According to DFT (r2SCAN), orthorhombic PdPt$_3$As (space group Cmcm) has a Fermi-level DOS projected onto Pd 4d orbitals (per eV per Pd atom) of 0.34, a Fermi-level DOS projected onto Pt 5d orbitals (per eV per Pt atom) of 0.45, a Fermi-level DOS projected onto As 4s orbitals (per eV per As atom) of 0.089 and a Fermi-level DOS projected onto As 4p orbitals (per eV per As atom) of 0.22. According to r²SCAN+rVV10, triclinic C$_{12}$H$_{11}$N$_3$OS (space group P$\bar{1}$) has a density of states effective mass for electrons of 4.4 m0, an effective density of states in the conduction band at 300 K of 2.3e+20 cm⁻³, an energy separation to the next conduction band of 0.01 eV, a hole effective mass of 23 m0, a m*$_{DOS}$,h of 11 m0 and an effective DOS N$_v$ (T = 300 K) of 8.7e+20 cm⁻³. At the r²SCAN+rVV10 level, orthorhombic In$_2$GaI$_3$ (space group Immm) shows an electric field gradient (EFG) V$_{zz}$ at indium nuclei of -0.93 ×10²¹ V/m², an EFG asymmetry (In) of 0.87, a magnitude of the In quadrupole coupling constant of 17.4 MHz, an In NQR frequency ν$_{NQR}$ (highest line) of 2.71 MHz, an electric field gradient (EFG) V$_{zz}$ at gallium nuclei of 1.52 ×10²¹ V/m² and an EFG asymmetry (Ga) of 0.24. At the hybrid DFT (HSE06) level, orthorhombic Ba$_2$BiMnSe$_5$ (space group Cmc2$_1$) shows a calculated spin-resolved band gap (one channel) of 2.32 eV. According to DFT (r2SCAN), monoclinic MgHf$_2$Nb$_3$N$_6$ (space group C2/m) has a plasma frequency of 4.57 eV, an RMS Fermi velocity of 5.14 ×10⁵ m/s, a ρ$_{0λ}$ product of 13.6 ×10⁻¹⁶ Ω m², a plasma frequency along the direction where it is lowest of 2.78 eV, a largest principal value of ω$_p$ of 5.58 eV and a figure of merit ρλ along the optimal transport axis of 9.65 ×10⁻¹⁶ Ω m². At the r²SCAN+rVV10 level, orthorhombic Rb$_6$O$_2$BrCl (space group Cmmm) shows an average atomic basin volume of rubidium from Bader analysis of 29.4 Å3, an average atomic basin volume of oxygen from Bader analysis of 21.1 Å3, an average atomic basin volume of bromine from Bader analysis of 47.5 Å3 and an average atomic basin volume of chlorine from Bader analysis of 42.7 Å3. At the DFT (r2SCAN) level, tetragonal MnHfN$_2$ (space group I4$_1$/amd) shows a net magnetic moment μ of 1.12 μB per atom. According to r²SCAN+U, triclinic Mn$_2$PaNbO$_8$ (space group P1) has a CBM effective mass of 2.70 m0. According to DFT (r2SCAN), orthorhombic CrGa$_2$Sb$_2$ (space group Ibam) has a Fermi-level DOS projected onto Cr 3d orbitals (per eV per Cr atom) of 0.17, a Fermi-level DOS projected onto Ga 4s orbitals (per eV per Ga atom) of 0.012, a Fermi-level DOS projected onto Ga 4p orbitals (per eV per Ga atom) of 0.042, a Fermi-level DOS projected onto Sb 5s orbitals (per eV per Sb atom) of 0.007 and a Fermi-level DOS projected onto Sb 5p orbitals (per eV per Sb atom) of 0.088. At the DFT (r2SCAN) level, tetragonal copper bismuth oxide (Bi$_2$CuO$_4$) (space group I4cm) shows a G of 29.2 GPa, a Young's modulus of 72.8 GPa, a Poisson coefficient of 0.25, a calculated density of 8.35 g/cm³, a bulk modulus of elasticity of 45.2 GPa and a universal anisotropy index (5G_V/G$_R$ + K$_V$/K$_R$ − 6) of 3.4. As measured, Bi2CuO4 (kusachiite, P4/ncc) has a density of 8.64 g/cm³ (X-ray density). According to DFT (r2SCAN), monoclinic Nb$_2$V$_2$Mo$_3$ (space group C2/m) has an electric field gradient (EFG) V$_{zz}$ at niobium nuclei of -2.91 ×10²¹ V/m², an EFG asymmetry (Nb) of 0.34, a magnitude of the Nb quadrupole coupling constant of 22.5 MHz, a Nb NQR frequency ν$_{NQR}$ (highest line) of 3.72 MHz, an electric field gradient (EFG) V$_{zz}$ at vanadium nuclei of 0.73 ×10²¹ V/m² and an EFG asymmetry (V) of 0.66. According to r²SCAN+rVV10, RhTe2S6 (space group C2/m) has a DOS at the Fermi level of 0.16 per eV per atom. At the hybrid DFT (HSE06) level, SrCaTe2 (space group P63/mmc) shows a calculated direct band gap of 2.94 eV, a calculated electronic band gap E$_g$ with SOC included of 2.01 eV and a calculated direct band gap with SOC of 2.81 eV. At the DFT (r2SCAN) level, Sc2CoIrGa4 (space group Amm2) shows a volume of 16.1 Å^3/atom. According to r²SCAN+rVV10, tetragonal Ga$_2$SnBi$_2$ (space group I4/mmm) has a Fermi-level DOS projected onto Ga 4s orbitals (per eV per Ga atom) of 0.090, a Fermi-level DOS projected onto Ga 4p orbitals (per eV per Ga atom) of 0.29, a Fermi-level DOS projected onto Sn 5s orbitals (per eV per Sn atom) of 0.071, a Fermi-level DOS projected onto Sn 5p orbitals (per eV per Sn atom) of 0.33, a Fermi-level DOS projected onto Bi 6s orbitals (per eV per Bi atom) of 0.039 and a Fermi-level DOS projected onto Bi 6p orbitals (per eV per Bi atom) of 0.45. According to DFT (r2SCAN), cubic Fe$_4$RhPt (space group F$\bar{4}$3m) has a calculated electronic band gap E$_g$ with SOC included of 0.00 eV.